Computed values

ordered SrSe0.75S0.25 [R-3m], point defect Va(Sr), Wyckoff position 6c at (0, 0, 0.13) / r2SCAN+rVV10 with HSE06 band edges / emission width at 300 K (electron capture at charge -1) 0.38 eV
ScRhF6 [R-3] / r2SCAN with HSE06 band edges (remark: only lower bounds) / n type limit below conduction band 0.42 eV